formula  symmetry  case  method  remark  result
wakefieldite (YVO4)  -  Sn_V center, 1/6 substitution  r²SCAN  -  net spin magnetization integrated over the cell 1.001 μB; highest spin moment of any atom 0.129 μB
BaFe4Sb12  Im-3  neutral Sb-on-Fe antisite, 34-atom cell  PBEsol  -  DOS within ~0.4 eV of EF 0.375 states/eV per atom; net spin magnetization integrated over the cell 0.000 μB; highest spin moment of any atom 0.000 μB
Zn8SSe7  No. 1  -  HSE06  -  calculated largest Eg near the Fermi energy 2.544 eV; calculated electronic gap between occupied and empty levels 2.544 eV
BaSiGe  No. 198  -  r²SCAN  -  volume per atom 27 Å^3/atom
ScZn2  No. 194  Cd_Zn center (6-fold site), 1/24 substitution  SevenNet-l3i5 (machine-learned potential)  -  energy of substitution 0.4 eV
HfTaGaC  P-3m1  In substituting for Ga, 1 in 8  HSE06  -  energy of substitution 0.5 eV
Hf4GaN2  No. 11  N_Ga^{0} center, simulation box of 28 atoms  PBEsol  doubtful: it relaxed to a cell whose proportions differ from the given one's by over 8%  DOS within ~0.4 eV of EF 0.328 states/eV per atom
Sr8AsP5  No. 82  V_Sr^{0} center (site 2 of 2), simulation box of 28 atoms  HSEsol  -  DOS within ~0.4 eV of EF 0.729 states/eV per atom
AuHS  No. 39  2D sheet, 3-layer-thick film  LDA  -  conduction band minimum below the vacuum level 3.1 eV
Ta2CrC3  No. 164  Cr_Ta^{0} center (site 1 of 3), 48-site supercell, all Δμ = 0 relative to the elemental phases  SevenNet-l3i5 (machine-learned potential)  -  defect formation enthalpy ΔHf 1.7 eV
AgAlTe2  No. 122  Ru_Ag center, 10% Ru substitution  r²SCAN  -  net spin magnetization integrated over the cell 3 μB; highest spin moment of any atom 2.111 μB
LuBiO3(11-20) surface  No. 161  11.8 Å slab  HSE06  -  surface energy 1.0 J/m^2